Calculated properties

compound  symmetry  case  method  remark  result
Ba2 Cd2 Cu2 S5  C2/m, No. 12  point defect V_S^{×}, in the sulfur-rich limit  DFT-r2SCAN  -  E_form 2.46 eV
Cd2 S4 Si1  I-4, No. 82  -  r²SCAN+rVV10  -  crystal density 3.99 g/cm^3; energy relative to competing phases 19 meV atom⁻¹; cohesive energy Ec 3.60 eV atom⁻¹
Bi1 Pt2 Sb1 (11-20)  P-6m2, No. 187  -  r²SCAN+rVV10  -  surface formation energy 0.90 J m⁻²
Gd1 Li1 Mo2 O8  P2/c, No. 13  -  DFT-r2SCAN  -  E_form -2.57 eV atom⁻¹
Ca1 Cd1 O8 W2  I-4, No. 82  -  r²SCAN+rVV10  -  bulk elastic modulus 100 GPa
Be1 Sb2 Si1  I-42d, No. 122  -  r²SCAN+rVV10  -  net spin moment 0.00 μB per atom
Ni2Si  I4/mmm  (213) surface, no spin  DFT-r2SCAN  -  surface formation energy 1.73 J m⁻²
Hf3SnO8  P-1  -  r²SCAN+rVV10  -  mean surface energy of the equilibrium morphology 1.62 J m⁻²; percentage of total facet area from the dominant form in the equilibrium morphology 18 %; flatness of the Wulff polyhedron 1.126; elongation of the crystal's equilibrium form 1.03; Wadell sphericity of the Wulff polyhedron 0.91; 5 nm particle formation energy -3.194 eV atom⁻¹
ordered Mg0.25Hg0.75S  P-43m, No. 215  -  r²SCAN+rVV10  -  V/N 24.8 Å^3/atom
Cu4 Mg8 Y1  I4/mmm, No. 139  -  r²SCAN+rVV10  -  V/N 18.2 Å^3/atom
N6 Sr1  Fddd, No. 70  point defect V_N^{×}  DFT-r2SCAN  -  total magnetic moment difference (cell with one vacancy minus perfect cell) 1 μB
Ge1 Li1 N1 O1  Pca21, No. 29  -  r²SCAN+rVV10  -  E_form -1.36 eV atom⁻¹
Al1 K1 O2  Pbca, No. 61  -  DFT-HSE06  -  calculated lowest direct bandgap 5.79 eV; crystal density 2.83 g/cm^3; energy relative to competing phases -146 meV atom⁻¹
ordered Hf0.25Ti0.75 (20-21)  P63/mmc, No. 194  -  r²SCAN+rVV10  -  workfunction 4.06 eV
BaCu2SnS4  P3121  elements: metals  r²SCAN+rVV10  another defect is cheaper  formation energy of the most stable exchange antisite pair 1.78 eV
As4 Ge1 S8  F-43m, No. 216  -  r²SCAN+rVV10  -  V/N 22.3 Å^3/atom
Ir2 Nb1 Ti3  P4/mmm, No. 123  -  DFT-r2SCAN  -  crystal density 11.03 g/cm^3; energy relative to competing phases 77 meV atom⁻¹; cohesive energy Ec 6.45 eV atom⁻¹; electronic density of states at the Fermi level N(EF) 0.80 per eV per atom
In1 K1 Te2  I4/mcm, No. 140  -  r²SCAN+rVV10  -  elongation of the crystal's equilibrium form 1.74; flatness of the Wulff polyhedron 1; percentage of total facet area from the dominant form in the equilibrium morphology 40 %; mean surface energy of the equilibrium morphology 0.357 J m⁻²; 5 nm particle formation energy -0.784 eV atom⁻¹; Wadell sphericity of the Wulff polyhedron 0.92
Al2 Au7 Cd1  P21, No. 4  -  DFT-r2SCAN  -  crystal density 14.37 g/cm^3; energy relative to competing phases 46 meV atom⁻¹; cohesive energy Ec 3.43 eV atom⁻¹; electronic density of states at the Fermi level N(EF) 0.23 per eV per atom
Cu2TiSe3  C2/m  -  DFT-HSE06  -  calculated lowest direct bandgap 0.97 eV; calculated band-gap energy (incl. SOC) 0.75 eV
D022 TiAl3  -  isolated Zn solute atom  DFT-r2SCAN  -  Ti-site substitutional solution enthalpy of Zn 0.76 eV; enthalpy of solution of Zn substituting for Ti at the solubility limit 0.76 eV; relaxation volume of Zn on the Ti site 1.0 Å^3
Hf14 O32 Tc1 Zr1  P1, No. 1  -  DFT-HSE06  -  calculated bandgap energy 3.69 eV
Zr4PtGa  P4/mcc  (201) surface  DFT-r2SCAN  -  workfunction 3.71 eV
LiCuIn2Te4  I-4  -  DD-r²SCANH with spin-orbit coupling  -  calculated bandgap energy 1.45 eV